Calculated properties

Task: estimate the r²SCAN result for MoEu₂Ba₃O₉ (C2/m).
Answer: magnetisation μ_0M 0.58 T

Q: What does r²SCAN give for ZnFe₅Sc₂B₂ (P4/mbm)?
A: The magnetisation μ_0M is 0.80 T and the spin polarisation P(E_F) is -41 %.

Q: What does r²SCAN give for CuFeHf₂ (Fm3̄m)?
A: The magnetisation μ_0M is 0.061 T and the spin polarisation P(E_F) is -3 %.

Q: What does r²SCAN give for InNiLa₄ (P2₁/m)?
A: The magnetisation μ_0M is 0.049 T and the spin polarisation P(E_F) is 6 %.